DFT (PBEsol) predicts that the (10-10) surface of ZrIrAs (space group P-62m) (22.7 Å film) has a mean nearest-neighbor separation of 2.568 Å, an extent of the slab's atomic coordinates along the surface normal of 21.41 Å and a shortest nearest-neighbor distance of 2.466 Å.